Simulation summary

When neutral Vac_Mo in WMoN (I4̄m2) (30-atom host supercell) is calculated with GGA-PBEsol, the density of states within about 0.4 eV of the Fermi level is 0.505 states/eV per atom. We ran GGA-PBEsol on marcasite LiO₂ and found that its density of states within about 0.4 eV of the Fermi level is 0.541 states/eV per atom. When neutral Vac_Pb in PbSiGe₂ (R3m) (28-atom host supercell) is calculated with GGA-PBEsol, the density of states within about 0.4 eV of the Fermi level is 0.271 states/eV per atom. When neutral Oᵢ in ZrTiN₂ (R3̄m) (28-atom host supercell) is calculated with PBE+U, the density of states within about 0.4 eV of the Fermi level is 0.338 states/eV per atom. When a neutral B vacancy in EuB6 (Pm-3m) (28-atom cell) is calculated with r²SCAN+D4 (remark: doubtful), the density of states within about 0.4 eV of the Fermi level is 0.398 states/eV per atom and the spin polarisation near the Fermi level is 68.01 %. We ran GGA-PBEsol on Pt5InSi (P4/mmm) (remark: doubtful) and found that its density of states within about 0.4 eV of the Fermi level is 0.383 states/eV per atom. When HfWS₂Se₂ (P3m1) is calculated with optB88-vdW, the density of states within about 0.4 eV of the Fermi level is 0.192 states/eV per atom. When SnPbSi2CGe3 (Pm) is calculated with r²SCAN, the density of states within about 0.4 eV of the Fermi level is 0.120 states/eV per atom and the energy of mixing from SnSi3CGe3 and SnPb3CGe3 in the Amm2 structure is 33.69 meV/atom. We ran WC on neutral Vac_Si in SiAl₂ (P3̄m1) (27-atom host supercell) and found that its density of states within about 0.4 eV of the Fermi level is 0.416 states/eV per atom. When As_S (next to 3 Re) in SnReS₄ (P6̄m2) (1/16 substitution) is calculated with optB88-vdW, the density of states within about 0.4 eV of the Fermi level is 0.323 states/eV per atom. We ran r²SCAN on neutral Zn_Sb (site 2 of 3) in La₂NiZnSb₄ (P4̄m2) (32-atom host supercell) (remark: doubtful) and found that its density of states within about 0.4 eV of the Fermi level is 0.343 states/eV per atom. When neutral Vac_Zr in ZrTa₅C₆ (P3̄m1) (48-atom host supercell) is calculated with r²SCAN (remark: doubtful), the density of states within about 0.4 eV of the Fermi level is 0.252 states/eV per atom. We ran GGA-PBE on Pt₂NiCuAl₄ (C2) and found that its density of states within about 0.4 eV of the Fermi level is 0.300 states/eV per atom. When PtAuSn3Ge5 (P1) is calculated with SCAN, the density of states within about 0.4 eV of the Fermi level is 0.347 states/eV per atom. We ran GGA-PBE on neutral Vac_C (next to 2 Hf, 1 Nb and 3 Ti) in Hf₂NbTi₃C₆ (C2/m) (24-atom host supercell) and found that its density of states within about 0.4 eV of the Fermi level is 0.264 states/eV per atom. We ran DFT-LDA on neutral Vac_Zr (site 2 of 3) in TiZr₃SSe₇ (P3m1) (36-atom host supercell) and found that its density of states within about 0.4 eV of the Fermi level is 0.456 states/eV per atom. We ran GGA-PBEsol on Fe_Co in CoB (Pnma) (6.25% Fe substitution) (remark: doubtful) and found that its density of states within about 0.4 eV of the Fermi level is 0.380 states/eV per atom. When B_Si in TaSiC₂ (P3m1) (25% B substitution) is calculated with RPBE, the density of states within about 0.4 eV of the Fermi level is 0.367 states/eV per atom. When Ba₂NbRuO₆ (Fm3̄m) is calculated with GGA-PBE (remark: doubtful), the density of states within about 0.4 eV of the Fermi level is 0.308 states/eV per atom and the spin polarisation near the Fermi level is -61.29 %. When Cd_Mg in S-MgCuAl₂ (1/12 substitution) is calculated with GGA-PBEsol, the density of states within about 0.4 eV of the Fermi level is 0.271 states/eV per atom. When neutral Vac_Ge (next to 4 Ge) in SnGe₄C (P3m1) (24-atom host supercell) is calculated with LAK, the density of states within about 0.4 eV of the Fermi level is 0.280 states/eV per atom. When neutral Zr_Hf in HfZrC₂ (P4/nmm) (32-atom host supercell) is calculated with GGA-PBEsol, the density of states within about 0.4 eV of the Fermi level is 0.151 states/eV per atom. When a neutral Hf-on-Ti antisite (site 1 of 2) in HfZrTi4N6 (C2/m) (24-atom cell) is calculated with DFT-LDA, the density of states within about 0.4 eV of the Fermi level is 0.375 states/eV per atom. We ran GGA-PBEsol on Pt₈GeSi₃ (C2/m) and found that its density of states within about 0.4 eV of the Fermi level is 0.268 states/eV per atom.